Simulation summary

Zr5TaGe4 [P4/m]
functional: r2SCAN
density of states N(E) averaged over approximately EF ± 0.4 eV: 0.603 states/eV per atom